Simulation summary

Crystal & Symmetry & Case & Functional & Remark & Solution energy (without zero-point energy) [eV] & Solution energy (with zero-point energy from r2SCAN) [eV] \\
\hline
Nb (niobium) & Im-3m, #229 & O at a vacancy trap site, vacancy creation plus O insertion from an O2 gas reservoir, O–Nb coordination number 5 & PBEsol on rescaled r²SCAN geometries & not checked against measurements & -1.96 & -1.93 \\